Within PET-MAD (a learned potential), a Σ27(115) grain boundary in Rh with Si in hole 1 and Si in hole 2 is found to have an E_seg per defect of -0.909 eV and an excess volume per unit grain boundary area of 1.34 angstrom.
a Σ5(210) cobalt grain boundary with sulfur occupying interstitial position 1 was studied in r2SCAN (our DFT code, mesh ang: 32), where its E_seg per defect equals -1.97 eV and its grain boundary formation energy equals -0.813 J m-2.
a Σ7(123) grain boundary in Ir with Si in hole 1 was studied in PET-MAD (a learned potential), where its E_seg per defect equals -1.10 eV and its excess volume per unit grain boundary area equals 0.635 angstrom.
the carbon atom moving along the Se–Si⁴⁺–O linkage, with selenium in place of one oxygen atom, at the -6.0% strained interface between Si(001) and SiO2 (around site 13 of model B, Si–O–Si bond angles of 138° and 131°) was studied in HSE06, where its formation energy E_f relative to the atom in bulk crystalline Si equals 3.96 eV and its reaction energy ΔE for the diffusion step equals 1.06 eV.
Within a tunnelling model on HSE06 (VASP, unrelaxed), sample 4 of the contact of amorphous Ti0.50(Si,Ge)0.50 on Si0.5Ge0.5 with Ge replaced by P at plane 3, site 4 (3 Ge and 1 Si neighbours) is found to have a decimal logarithm of the specific contact resistivity in ohm cm² of -9.31.
the Ir Σ11(113) grain boundary with H at interstitial site 2 and Si substituted at the loose site was studied in r2SCAN, where its E_seg per defect equals -0.608 eV, its grain boundary formation energy equals -0.987 J m-2 and its excess volume per unit grain boundary area equals 1.52 angstrom.
Within HSE06 with spin–orbit coupling, the arsenic dopant replacing silicon at site 1 of atomic plane 3 (coordinated by 4 Si) at the interface between silicon and amorphous Ti0.33Si0.67, sample 4 is found to have a segregation energy relative to the bulk of -0.767 eV and an electron Schottky barrier shift ΔφBn of -0.806 eV.
Within r2SCAN (VASP, on a learned potential's structure, coarse mesh), the Ir Σ19(116) GB (structure 2) with a vacancy at the compressed site is found to have an E_seg per defect of -1.21 eV and a grain boundary formation energy of 2.11 J m-2.
substitutional Ga on Si site 1 (2 Ge and 2 Si neighbors) in layer 3 of the a-Ni0.50(Si,Ge)0.50/Si0.5Ge0.5 interface (sample 1) was studied in r2SCAN (VASP, relaxed), where its segregation energy relative to the bulk equals -0.201 eV, its electron Schottky barrier shift ΔφBn equals 0.438 eV and its volume change on adding the dopant equals 0.723 Å3.
Within PET-MAD (a learned potential), O_ads on Rh(111) (O2 dose 100 L, dosing temperature 300 K) is found to have a differential E_ads(O) at final coverage of -1.60 eV and an integral adsorption energy per O atom of -2.48 eV.
Within PET-MAD (a learned potential), a (10-14) grain boundary in Ru with C in hole 1 and C in hole 2 and C for its tight atom is found to have an E_seg per defect of -0.716 eV, a grain boundary formation energy of 0.307 J m-2 and an excess volume per unit grain boundary area of 0.620 angstrom.
Within PET-MAD (a learned potential), a Σ = 5 (210) molybdenum grain boundary with oxygen segregated to the tight substitutional site is found to have an E_seg per defect of -2.90 eV, a grain boundary formation energy of -0.145 J m-2 and an excess volume per unit grain boundary area of 0.525 angstrom.
the Al-for-Si substitution in layer 1 of a-Ti0.50Si0.50/Si interface sample 10 (site 2, NN: 2 Ti + 2 Si) was studied in r2SCAN (VASP, relaxed), where its segregation energy relative to the bulk equals -1.13 eV, its electron Schottky barrier shift ΔφBn equals 0.183 eV and its volume change on adding the dopant equals 1.67 Å3.
Within r2SCAN, the Ru (11-24) grain boundary (structure 2) is found to have a grain boundary formation energy of 2.08 J m-2, an excess volume per unit grain boundary area of 0.269 angstrom and a specific resistance of 0.7297 fΩ m².
Within r2SCAN (VASP, relaxed), As for Ge in the film (site 11, with 5 Ti, 2 Ge and 1 Si as neighbours) at a contact of amorphous Ti0.50(Si,Ge)0.50 on Si0.5Ge0.5, sample 11 is found to have a segregation energy relative to the bulk of -1.59 eV, an electron Schottky barrier shift ΔφBn of 0.0795 eV and a volume change on adding the dopant of -9.01 Å3.
Within r2SCAN, a Σ3(111) boundary in molybdenum containing an interstitial carbon impurity at site 3 is found to have an E_seg per defect of -1.01 eV, a grain boundary formation energy of 1.12 J m-2, an excess volume per unit grain boundary area of 0.667 angstrom and a specific resistance of 0.9912 fΩ m².
C2F4 release from H3Si-CF2CF3 was studied in OrbMol (a learned potential, on PBE0 structures), where its activation barrier equals 2.249 eV and its energy change of the reaction equals 0.273 eV.
S hopping along Ge(for Si⁰)-Si²⁺-S(for O) at a Si(111)/SiO2 interface, model C (entry 45: Si-Si 2.42 Å, Si-O-Si 139°) was studied in PET-MAD (a learned potential), where its reaction energy ΔE for the diffusion step equals 0.964 eV and its activation barrier Ea for the diffusion jump equals 2.06 eV.
Within r2SCAN (VASP, relaxed), the boron dopant replacing silicon at site 4 of atomic plane 4 (coordinated by 4 Si) at the interface between silicon and amorphous Ti0.50Si0.50, sample 1 is found to have a segregation energy relative to the bulk of -0.575 eV, an electron Schottky barrier shift ΔφBn of 0.527 eV and a volume change on adding the dopant of -12.3 Å3.
Sn in a void of the film (site 1, with 4 Ti and 5 Si as neighbours) at a contact of amorphous Ti0.50Si0.50 on Si, sample 23 was studied in PET-MAD (a learned potential, unrelaxed), where its segregation energy relative to the bulk equals 0.642 eV.
Within LDA (VASP, on a learned potential's structure), a Σ13(134) Cu grain boundary with S substituted at the tight site is found to have an E_seg per defect of -1.10 eV and a grain boundary formation energy of 0.491 J m-2.
Within PET-MAD (a learned potential), Si hopping along Si³⁺-O-Si⁴⁺ in amorphous SiO2 with an oxygen vacancy (across 2: Si-O-Si 117°) at +0.2% strain is found to have a reaction energy ΔE for the diffusion step of 0.0474 eV and an activation barrier Ea for the diffusion jump of 0.895 eV.
sample 1 of the contact of amorphous Ti0.33(Si,Ge)0.67 on Si0.5Ge0.5 with Ge replaced by Sb at plane 2, site 4 (3 Ge and 1 Si neighbours) was studied in HSE06 with spin–orbit coupling, where its segregation energy relative to the bulk equals -0.771 eV and its electron Schottky barrier shift ΔφBn equals -0.611 eV.
Ga for Si in plane 4 (site 4, with 4 Si as neighbours) at a contact of amorphous Ti0.33Si0.67 on Si, sample 1 was studied in r2SCAN (VASP, relaxed), where its segregation energy relative to the bulk equals -0.337 eV, its electron Schottky barrier shift ΔφBn equals 0.663 eV and its volume change on adding the dopant equals 0.468 Å3.
Within PET-MAD (a learned potential, unrelaxed), S for Si in plane 1 (site 1, with 2 Pt and 2 Si as neighbours) at a contact of amorphous Pt0.50Si0.50 on Si, sample 3 is found to have a segregation energy relative to the bulk of -1.37 eV.
chemisorbed O on 1 ML of Re on Ir-covered Pd(111) strained by -3.5% was studied in the mean of r2SCAN and BEEF-vdW, where its O chemisorption energy at 1/4 ML equals -3.18 eV, its differential adsorption energy of oxygen on going from 1/4 to 1/2 monolayer equals -3.12 eV, its energy of adsorption of additional oxygen from 1/2 up to 1 monolayer coverage equals -2.84 eV, its ω⊥ of adsorbed O at θ = 1/4 ML equals 557 1/cm and its layer inversion energy for the two outermost layers under adsorbed oxygen equals 0.61 eV per atom.
B substituting for Ge in atomic layer 2 (site 7, coordinated by 1 Ti, 2 Ge and 1 Si) in wide sample 9 of the interface between Si0.5Ge0.5 and amorphous Ti0.50(Si,Ge)0.50 was studied in r2SCAN (VASP, relaxed), where its segregation energy relative to the bulk equals 0.74 eV, its electron Schottky barrier shift ΔφBn equals 0.0656 eV and its volume change on adding the dopant equals -7.95 Å3.
Within HSE06, N hopping along Ge(for Si⁰)-Ge(for Si³⁺)-S(for O) at a rough Si(001)/SiO2 interface (entry 19: Si-Si 2.35 Å, Si-O-Si 140°) at +2.0% strain is found to have a formation energy E_f relative to the atom in bulk crystalline Si of -0.292 eV and an activation barrier Ea for the diffusion jump of 2.00 eV.
atomic oxygen on the Pt monolayer supported on Ag(111) at a strain of +3% was studied in PET-MAD (a learned potential, free layers: 1, layers: 3), where its O chemisorption energy at 1/4 ML equals -3.07 eV, its differential adsorption energy of oxygen on going from 1/4 to 1/2 monolayer equals -2.08 eV, its energy of adsorption of additional oxygen from 1/2 up to 1 monolayer coverage equals -0.468 eV and its ω⊥ of adsorbed O at θ = 1/4 ML equals 300 1/cm.
Within PET-MAD (a learned potential), oxygen on a monolayer of Al on Ru(0001) at -0.5% strain is found to have an O chemisorption energy at 1/4 ML of -5.13 eV, a differential adsorption energy of oxygen on going from 1/4 to 1/2 monolayer of -5.14 eV, an energy of adsorption of additional oxygen from 1/2 up to 1 monolayer coverage of -5.77 eV and an ω⊥ of adsorbed O at θ = 1/4 ML of 437 1/cm.
B hopping along Si³⁺-Si³⁺-O at a Si(001)/SiO2 interface, model B (entry 68: Si-Si 2.26 Å, Si-O-Si 167°) with charge +1 was studied in HSE06, where its reaction energy ΔE for the diffusion step equals -2.31 eV and its activation barrier Ea for the diffusion jump equals 1.34 eV.
H3Si-SiH3 bond activation by insertion of Al(SH) was studied in HSE06 (Psi4), where its activation barrier for insertion equals 95.30 kJ/mol, its ΔE_rxn equals -99.60 kJ/mol and its S–T gap of the attacking species equals 209.19 kJ/mol.